With HSE06, we obtain for Bi₂O₃ (bismuth oxide) (Pa3̄, #205) a calculated smallest valence-to-conduction band separation at the same k-point of 3.78 eV. Experimentally, Bi2O3 (β, tetragonal, P-421c) has a band gap of 2.58 eV.